First-principles data

Crystal  Symmetry  Case  Theory  Mean distance to the closest neighbouring atom [angstrom]  Height difference between the highest and lowest nuclei in the film [angstrom]  Closest atom–atom distance [angstrom]
Ti2GeO6  P42/mnm  (001) surface, 17.6 Å film  HSE06  1.862  16.09  1.801